Computed values

## KBC4O8 [Cmcm]
DFT-r2SCAN results
average Bader volume of K: 19.9 Å^3
average Bader volume of B: 1.2 Å^3
average Bader volume of C: 4.5 Å^3
average Bader volume of O: 16.8 Å^3

## Ag6GeF12 [R-3, rhombohedral]
DFT-r2SCAN results
average Bader volume of Ag: 18.4 Å^3
average Bader volume of Ge: 5.5 Å^3
average Bader volume of F: 13.5 Å^3